First-principles data

At the MS2 level, AuPtCd2Pb2 [F222] (remark: doubtful) shows a density of states N(E) averaged over approximately E_F ± 0.2 eV of 0.492 states/eV per atom.

At the HSE06 level, YTiO3 [R3c] shows a maximum site-projected spin moment of 0.654 μB. In experiments on YTiO3 (Pnma), the ordered moment is 0.77 μB (powder, for Ti, low temperature, neutron diffraction).

At the SCAN level, CrFeCo2N4 [Cm] (-1.5% biaxial strain in the (001) plane) shows a density of states N(E) averaged over approximately E_F ± 0.2 eV of 0.689 states/eV per atom.

According to r²SCAN, Mn2NiHgAl4 [Pmmm] has a magnetic moment per atom of 0.7 μB/atom.